H-saturated Si(100)-(2×1) dimer surface, one H per dimer atom, reaction Si-H* + SiH2(NEt2)2 → Si-SiH2(NEt2)* + HNEt2 (ligand exchange on a hydrogen-ended surface), 1.18 nm² cell
functional: RPBE//r²SCAN+rVV10
remark: not checked against measurements
reactant adsorption energy (negative if bound): 0.50 eV
net reaction energy including product desorption, from separated reactants to separated products: 0.31 eV
E(separated products, best site found) − E(separated reactants): 0.29 eV

gas-phase reaction Sn(iBu)Cl3 → SnHCl3 + Me2C=CH2
functional: r²SCAN-D4//PBE0-D3(BJ)
remark: not checked against measurements
ΔH‡ (298 K), one step: 240.4 kJ/mol

Ta at the Σ3 (112)[1-10] symmetric tilt grain boundary in fcc Cu, one solute atom per 0.63 nm²
functional: DFT-PBEsol
remark: only its sign in r2SCAN was checked against measurements
Rice-Wang strengthening energy per solute atom (positive = strengthening, negative = embrittling), solute left at its as-cleaved site: 0.74 eV

gaseous CHClBrI, name: bromochloroiodomethane
functional: ωB97X-D3(BJ)
ZPE: 0.513 eV
smallest harmonic wavenumber: 144 cm^-1
max. harmonic vib. freq.: 3213 cm^-1

fluorinated α-Al2O3(0001) with 10.2×10¹⁴ F/cm², reaction Al* + 3 F* + H(Me2amd)(g) → Al vacancy + AlF2(Me2amd)(g) + HF(g) (Me2amd = N,N'-dimethylacetamidinate) at a top Al atom (originally bonded to 3 F and 3 O), in a rebuilt form of the surface, 1.37 nm² cell
functional: rev-vdW-DF2//r²SCAN+rVV10
remark: r2SCAN+rVV10 missed its lab check on which materials etch; the starting site has a lower form; the surface has many rebuilt forms, and lower ones may exist
net reaction energy per atom removed: 3.67 eV

polar orthorhombic (Pca21) HfO2 with N on 3.12% of the anion sites and compensating vacancies on 1.56% of the O sites, (111) film at 0% biaxial strain, Hf32O61N2 cell, single domain, axis 1 the long one and 3 along the polarization as counted from fluorite
functional: DFT-r2SCAN
remark: not checked against measurements
piezoelectric strain coefficient d33,f of a clamped thin film, normal to the film plane: -1.61 pm/V

reaction H2O* + O* → 2 OH* on Si-terminated PtSi(011) (axes b < a < c)
functional: harmonic transition-state theory on optB88-vdW//rev-vdW-DF2
remark: the same calculation in rev-vdW-DF2 missed its lab check on barriers; the surface itself rearranges
lg(kf/s⁻¹) at 200 °C, site-normalised, unit coverages: 12.6
lg(kf/s⁻¹) at 300 °C, site-normalised, unit coverages: 12.6
lg(kf/s⁻¹) at 400 °C, site-normalised, unit coverages: 12.6

a-Ta2O5 (4.7 OH/nm²), reaction O-H* + MoO2Cl2 → O-MoOCl2(OH)*, 1.27 nm² cell
functional: r²SCAN+rVV10
remark: one patch of a glass that a learned potential made; other bonds change too; the slab has a lower form
atoms-in-molecules (AIM) charge of the reacting H atom at the transition state: 0.63 e
atoms-in-molecules (AIM) charge of the reacting Mo atom at the transition state: 2.62 e

In_3 cluster on an h-BN monolayer, lowest form found, unreacted with the surface
functional: r²SCAN+rVV10
remark: this method missed its lab check
per-atom dissociation energy of the supported cluster into isolated adatoms: 0.89 eV
energy cost of splitting off one atom as an isolated adatom: 1.33 eV
energy released per atom on forming the adsorbed cluster from free gas-phase atoms (positive if exothermic): 1.21 eV

slab model of the tetragonal Hf0.5Zr0.5O2 (112) surface (P42/nmc, free-standing, 16 cation layers), indexed on a 3.6 × 3.6 × 5.2 Å cell, Hf and Zr in alternate planes, bare
functional: r²SCAN+rVV10
remark: not checked against measurements
E_rel of the parent crystal (reference: bulk monoclinic P21/c): 94.9 meV per cation

dual cation-doped m-ZrO2 (P21/c) with Al on 3.12% and Sc on 3.12% of cation sites and charge-compensating vacancies on 1.56% of O sites, stress-free, one quasi-random Zr30AlScO63 cell
functional: DFT-r2SCAN
remark: not checked against measurements
min(apc, bpc, cpc): 5.153 Å
length of the middle pseudocubic axis: 5.210 Å
length of the longest pseudocubic cell edge: 5.307 Å

single Rh adatom at a B-type step on Rh(111) with 50% W in the edge row, at every other site
functional: r²SCAN+rVV10
remark: this method missed its lab check on metal adatoms; the slab's magnetism may be an artefact; the added element's arrangement is assumed
atomic adsorption energy at the ascending step edge, relative to the free atom (negative if bound): -5.649 eV

wurtzite ZnO, palladium substitutional on zinc
functional: DFT-HSE06
maximum stable charge state: 1 e

the reaction Al(N(CH3)2)2(CH3)* → Al(N(CH3)2)2* + CH3* on Al-terminated Al3Ta(110)
functional: optB88-vdW//rev-vdW-DF2
remark: this method puts whole depositions too far uphill
ΔE_rxn (species adsorbed separately): 0.67 eV

Ge dangling bond (backed by two Si and one Ge) with added H near the interface of SiO2 on relaxed Si0.25Ge0.75(001), 0.9 Å into the Si0.25Ge0.75 from interface 1
functional: DFT-HSE06
remark: one site in one model; a lower structure may be missing; this method missed its lab check
detachment energy of hydrogen as a free atom, with the charge state staying at 0: 3.25 eV
binding energy (BE) relative to gas-phase atomic H (EF − E_VBM = 0 in Si0.25Ge0.75, positive means bound): 3.25 eV
binding energy with respect to free atomic hydrogen for a mid-gap Fermi level in Si0.25Ge0.75 (positive means favourable): 3.05 eV
binding energy with respect to free atomic hydrogen for a Fermi level at the Si0.25Ge0.75 conduction-band edge (positive means favourable): 2.64 eV

dissociation of adsorbed SiHOCH3 into SiOCH3* and H* on Si-terminated NbSi2(10-12)
functional: rev-vdW-DF2
remark: not checked against measurements; the surface itself rearranges
ΔE_rxn (species adsorbed separately): -0.35 eV

substrate-free ultrathin HfO2 film (polar orthorhombic Pmn21 parent phase, (100) orientation, 7 cation layers), indexed on a 3.4 × 5.1 × 3.8 Å cell, bare
functional: r²SCAN+rVV10
remark: not checked against measurements
E_rel of the parent crystal (reference: bulk monoclinic P21/c): 109.9 meV per cation

RhH(PF3)3 adsorbed on Al/Rh-terminated RhAl(110)
functional: rev-vdW-DF2
remark: some starts fell apart, so it may be short-lived
net adsorbate charge (Bader partitioning of the electron density): -1.00 e
work-function difference between the surface with and without the adsorbate, one adsorbate per 1.77 nm²: 0.28 eV
highest harmonic wavenumber of the adsorbate: 1351 cm^-1

an isolated pair of neutral Be and Pb atoms, lowest electronic state found, classical scattering by the repulsive part of the potential, Be striking Pb at rest, by laboratory energy
functional: scalar-relativistic r²SCAN
remark: not checked against measurements
Sn(E = 104 eV): 22.9 eV Å²
Sn(E = 313 eV): 38.3 eV Å²
Sn(E = 1043 eV): 58.2 eV Å²
Sn(E = 3130 eV): 76.0 eV Å²

gas-phase electron-impact dissociative ionization e + InF3 → InF2⁺ + F + 2e
functional: r²SCAN-D4//ωB97X-D3(BJ)
remark: not checked against measurements
thermochemical threshold at 0 K: 13.37 eV

the gas-phase dissociation NbF → Nb + F
functional: PBE0-D3(BJ)//ωB97X-D3(BJ)
remark: not checked against measurements
BDE(0 K): 5.69 eV

bare Ru(0001) surface, reaction [C4H9S]* + Hf(NO3)4 → NO3* + [C4H9S]Hf(NO3)3 at a full inhibitor layer of butanethiol (bound by BuSH → C4H9S* + ½ H2; 5.7 per nm²), 1.57 nm² cell
functional: r²SCAN+rVV10
remark: not checked against measurements; from a constrained structure, not a true saddle; the adsorbed precursor is ionized, so this holds only at about one per cell
activation energy Ea referenced to the adsorbed state: 3.96 eV

zincblende AlP (F-43m, #216), tin substitutional on phosphorus
functional: G0W0 from r²SCAN + r²SCAN relaxation energies
remark: not converged with the cell's size; not checked against measurements
E(0/-) - E_VBM: 1.41 eV

LaF3(0001), reaction La* + 3 F* + 2 SiH4(g) → La vacancy + LaH2F(g) + 2 SiH3F(g) at a top La atom (originally bonded to 9 F), 1.33 nm² cell
functional: r²SCAN+rVV10
remark: this method missed its lab check on which materials etch
net reaction energy per atom removed: 9.06 eV

gaseous InMe(OtBu)⁺, singlet, cation of: (tert-butoxo)(methyl)indium
functional: ωB97X-D3(BJ)
Hirshfeld partial charge on indium: 0.94 e
Hirshfeld partial charge on the methyl (Me) ligand: 0.07 e
net Hirshfeld charge on the OtBu ligand: -0.01 e

a-InGaZnO (In:Ga:Zn = 3:1:2), O atom (bonded to 2 In and 2 Zn; 3.90 Å from the defect) at an O vacancy (charge +2; the missing O was bonded to 1 In and 3 Zn; nearest metals Zn at 2.2 Å, In at 2.3 Å, Zn at 2.5 Å, Zn at 2.5 Å and Zn at 3.4 Å)
functional: HSE06 on r²SCAN geometries
remark: such values missed their lab check; a learned potential made the glass
¹⁷O quadrupolar coupling constant C_Q: 3.10 MHz

alpha-quartz SiO2 (P3221), interstitial Ag, net spin 1 μB at charge +2 and 0 μB at charge +1
functional: HISS
remark: such barriers missed their lab check, and real ones can be far lower
height of the crossing point above the initial-state minimum in the configuration coordinate diagram, hole capture at q = +1: 0.07 eV
Marcus barrier for hole capture in charge state +1: 0.07 eV

H2O on the clean bixbyite Y2O3(111) surface, coverage 0.52 per nm², intact
functional: r²SCAN+rVV10
remark: at best metastable, as a reacted form is lower in r2SCAN+rVV10
shortest O-Y bond length between adsorbate and surface: 2.46 Å
shortest H-Y bond length between adsorbate and surface: 2.40 Å
r_min(H···O), hydrogen bond O–H···O with adsorbate as H donor: 1.59 Å
maximum adsorption-induced O–H bond length change: 0.065 Å

wurtzite polymorph of ZnO missing 2.08% of its lattice oxygen with the resulting vacancies uncompensated, stress-free, Zn48O47 cell, lowest unconstrained path found for polarization reversal in 48 formula units
functional: DFT-r2SCAN
remark: not checked against measurements
ferroelectric switching barrier: 58.9 meV per formula unit

a vacancy of Se beside a vacancy of Se in the same plane in free-standing monolayer 2H-WSe2
functional: DFT-HSE06
charge state with the lowest formation energy at midgap EF: 0.00 e
highest stable charge state: 0.00 e
lower limit of the stable charge-state range: -1 e

substitutional N on the O site in amorphous In-Zn-O (In:Zn = 1:5), at an O site originally bonded to Zn at 1.95 Å, Zn at 1.96 Å, Zn at 1.96 Å, Zn at 2.01 Å, Fermi level at the conduction band minimum, against ½N2 and ½O2
functional: HISS
remark: a learned potential made the glass; not checked against measurements, and a related check on crystals missed; one site in one model
E_f (q = +1): 5.94 eV
E_f (q = -1): 3.76 eV

a free-standing (101) film of 8 cation layers cut from polar orthorhombic (Pca21) ZrO2, polar axis c, with 1 × (O replaced by 2 Cl) on each face per 37 Å² cell, faces named by its polarization as cut
functional: r²SCAN on r²SCAN+rVV10 geometries
remark: not checked against measurements
E_rel of the parent crystal (reference: bulk monoclinic P21/c): 50.0 meV per cation